Computed values

At the DFT-PBEsol level, PuPt₂Si₂ (Cmme, orthorhombic) (remark: not the ground state) shows a mean density of states in a window of roughly ±0.4 eV centred on EF of 1.759 states/eV per atom, a degree of spin polarisation around EF of 71.01 % and a maximum local spin moment of 4.932 Bohr magnetons.